formula & symmetry & functional & density ρ [g cm⁻³] & density of states at the Fermi level [per eV per atom] \\
\hline
Ba3NiPd5 & Imm2 & DFT-PBEsol & 9.25 & 0.19 \\